Calculated properties

ferroelectric strontium bismuth tantalum oxide, Hf(Sr) | DFT-r2SCAN | distance from the Hf atom to its nearest neighbour, O (charge +2): 2.10 Å | displacement of the Hf atom from the lattice site (charge +2): 0.33 Å